Calculated properties

formula & symmetry & case & method & result \\
\hline
Sr$_{5}$Ag$_{2}$In & #69 & La at the Sr position ($\mathrm{La_{Sr}}$) (9-fold site), site fraction 1/20 & DFT-r2SCAN & substitution energy 0.33 eV \\
LaGa4Al & Cmcm & (110) surface, 8.6 Å film & DFT-PBEsol & specific surface energy 0.76 J/m² \\